[SevenNet-0 (machine-learned potential)] orthorhombic ZnSb (Pbca), (010) surface, 3.9 Å film: E_surf = 0.20 J m-2
[SevenNet-l3i5 (machine-learned potential)] Sr2HfRuO6 (I4/m), (100) surface plane, film 8.5 angstroms in thickness: E_surf = 1.10 J m-2